[PBEsol] tetragonal Tl2SeCl2Br4(101) (I4/m), 5.8 Å thick: ionization potential = 6.6 eV
[LDA] Zr6NbMoC8 (C2/m), S substituting for C (site 2 of 4), 1 in 24 (remark: doubtful: it includes the strain energy of another functional's geometry): substitution energy = -1.4 eV
[MACE-MPA-0 (machine-learned potential)] orthorhombic Zr5Ga2Sb (Fmmm), Ge_{Sb} center, 1-in-4 replacement: substitution energy = 0.2 eV
[MACE-MPA-0 (machine-learned potential)] orthorhombic TlSbO4 (Cmmm) (remark: without LO-TO splitting): highest zone-center phonon = 663 cm-1
[r²SCAN] orthorhombic Mg4La2AuAg (Amm2): formation energy = -0.4 eV/atom
[PBEsol] cubic PdNi7 (Fm-3m), Pd_{Ni}[0] center (next to 12 Ni), in the nickel-rich limit, using a cell of 32 atoms: formation energy = -0.3 eV
[PBEsol] Cd3HgSe2S2 (Amm2): bulk modulus = 56 GPa
[PBEsol] UAuCu4 (F-43m), Zn substituting for Cu, 25% Zn (remark: not the ground state; doubtful): density of states within about 0.4 eV of the Fermi level = 1.210 states/eV per atom, net spin moment of the cell = 2.016 μB, largest spin moment on one atom = 1.882 μB
[HSE06] Mg3Au2In (Pmc21): density of states within about 0.4 eV of the Fermi level = 0.252 states/eV per atom
[SevenNet-0 (machine-learned potential)] monoclinic Cs2BaI4 (C2/m), V_{Cs}[0] center, 28-atom supercell, referenced to the pure elements: formation energy = 2.5 eV
[HSE06] TiSn2S6, V substituting for Sn in a sheet, 12.5% V: electron affinity = 6.0 eV
[PBEsol+DMFT] monoclinic VNbO4 (C2/c): largest lasting moment of a d shell in the paramagnet = 1.938 μB, largest instantaneous moment of a d shell = 2.148 μB